Re2SSe2Te (P3m1, #156); rVV10; E_f: -0.02 eV per atom
Bi3SbSe6, sheet; HSE06+D3(BJ); calculated smallest valence-to-conduction band gap at the same k-point: 1.568 eV
Cd2SeTe (P3m1, #156); PBE; E_f: -0.52 eV per atom
Sn3SiGe4 (P-43m, #215), +1.6% (001) biaxial strain; r2SCAN; near-Fermi-level density of states (DOS, window half-width ≈ 0.2 eV): 0.018 states/eV per atom
ScGa3O6 (Cm); PW91; calculated bandgap energy: 2.37 eV
Hf2ZrTiN4 (Cm, #8), +1.5% (001) biaxial strain; PBE; calculated bandgap energy: 0.00 eV
PtNiSi2 (Pmn21), +1.6% biaxial strain in the (100) plane, other dimensions held; PBE; near-Fermi-level density of states (DOS, window half-width ≈ 0.2 eV): 0.323 states/eV per atom; E_strained − E_unstrained: 7.753 meV per atom; mean in-plane stress (negative in compression): 5.421 GPa
In3PAs2 (P3m1); PBEsol; wavenumber of the lowest-lying optical phonon at the Brillouin zone centre (negative if imaginary): 38.45 cm⁻¹
TiPt2SeTe5 (P3m1, #156); HSE06; calculated bandgap energy: 0.00 eV
Cs2Zn3GeAs4 (C222, #21), in the Rb2Zn3GeAs4 lattice; PBEsol; average nearest-neighbor distance: 2.723 Å; mean Cs-site bond distance (CN = 20): 3.911 Å
ditungsten boride (I4/mcm, #140); AM05; near-Fermi-level density of states (DOS, window half-width ≈ 0.2 eV): 0.583 states/eV per atom
NbZr2SiO8 (P-4m2, #115), in the NbZr2TiO8 lattice; r2SCAN (remark: doubtful); near-Fermi-level density of states (DOS, window half-width ≈ 0.4 eV): 0.215 states/eV per atom
titanium mononitride, in the ZrN lattice; LDA; incompressibility: 91 GPa; vs expt.: unstrained TiN (cubic, Fm-3m): bulk modulus = 325 GPa
BaPd2As2 (I4/mmm, #139), initialized in the C2/m phase; PW91 (remark: doubtful); near-Fermi-level density of states (DOS, window half-width ≈ 0.2 eV): 0.456 states/eV per atom
MnFeCo2Ni4 (Pmm2), +1.2% uniaxial strain along [001]; PBEsol; longest Fe–X distance (X = first-shell neighbor): 2.475 Å; average strain perpendicular to the loading direction: -0.422 %
YScInN3 (P3m1, #156); r2SCAN+D3(BJ); conduction-band effective mass: 0.49 m₀